Within HSE06 hybrid DFT, monoclinic Ni$_2$O(SO$_4$) [#12] is found to have a calculated least direct gap of 4.01 eV, a density of 3.89 g/cm³ and an energy above competing phases of 42 meV/atom.
NaAlSe2 [I4/mcm] was studied in HSE06 hybrid DFT, where its calculated least direct gap equals 3.50 eV, its calculated band gap with spin-orbit coupling equals 3.21 eV, its density equals 3.73 g/cm³ and its energy above competing phases equals 28 meV/atom.
Within r²SCAN+rVV10, rhombohedral Sc$_2$O$_3$ [#148] (non-spin-polarized) is found to have a calculated least direct gap of 4.79 eV. In the lab, Sc2O3 (Ia-3) shows a band gap of 6.0 eV (approximate).
Within HSE06 hybrid DFT, orthorhombic GaAsSe [#62] is found to have a calculated least direct gap of 1.71 eV and a calculated band gap with spin-orbit coupling of 1.68 eV.
tetragonal Ca$_4$Sb$_2$Te [#122] was studied in HSE06 hybrid DFT, where its calculated least direct gap equals 2.10 eV, its calculated band gap with spin-orbit coupling equals 1.68 eV, its density equals 4.13 g/cm³ and its energy above competing phases equals -16 meV/atom.
Li2SrSnO4 [I-42m] was studied in HSE06 hybrid DFT, where its calculated least direct gap equals 4.52 eV.
Ce2Nd2O7 [Fd-3m] was studied in HSE06 hybrid DFT (remark: 4f levels left out), where its calculated least direct gap equals 4.00 eV and its calculated band gap with spin-orbit coupling equals 3.93 eV.
AlAs was studied in r2SCAN meta-GGA, where its calculated least direct gap equals 2.60 eV. When it is measured, the smallest direct gap is 3.02 eV (zincblende, 300 K).
AgLiSiF6 [P-31c, No. 163] was studied in HSE06 hybrid DFT, where its calculated least direct gap equals 5.39 eV.
Within HSE06 hybrid DFT, Mg2Zr5O12 [P1] is found to have a calculated least direct gap of 5.65 eV.
Within HSE06 hybrid DFT, BaCa2(CO3)2F2 [Cmcm] is found to have a calculated least direct gap of 6.83 eV.
Within HSE06 hybrid DFT, RbTmBr4 [C2/c] (remark: 4f levels left out) is found to have a calculated least direct gap of 5.44 eV.
Within HSE06 hybrid DFT, rhombohedral Sr$_3$Ta$_4$O$_{12}$F$_2$ [#166] is found to have a calculated least direct gap of 5.26 eV and a calculated band gap with spin-orbit coupling of 4.88 eV.
CuAu-ordered In$_{0.5}$Al$_{0.5}$As [#115] was studied in HSE06 hybrid DFT, where its calculated least direct gap equals 1.53 eV.
Within HSE06 hybrid DFT, rhombohedral CaHfN$_2$ [#166] is found to have a calculated least direct gap of 2.34 eV, a density of 7.88 g/cm³ and an energy above competing phases of -178 meV/atom.
monoclinic P [#12] was studied in HSE06 hybrid DFT, where its calculated least direct gap equals 3.74 eV. When P (black phosphorus, Cmce) is measured, the band gap is 0.31 eV (single crystal, direct, bulk).